First-principles data

RS-DDH gives Li8TeSe3O16 [P2] a theoretical widest gap near the Fermi level of 5.404 eV and a theoretical gap between filled and empty levels of 5.404 eV.
HSE06 predicts that the (110) surface of HfTi4C5 [I4/mmm] (4.4 Å film) has a theoretical band gap of 0.00 eV.
r²SCAN+D3(BJ) predicts that a sheet of Hf2 Nb1 S8 Zr1 [Pm, monoclinic] (2 monolayers) has a density of states within about 0.2 eV of the Fermi level of 0.329 states/eV per atom.
r2SCAN gives Gd substituting for La in La2Cu2O5 [Pbam] (1 in 8) (remark: doubtful: the cells may be in different spin or electronic states, so their differences needn't come from the stated change) a density of states within about 0.4 eV of the Fermi level of 0.170 states/eV per atom.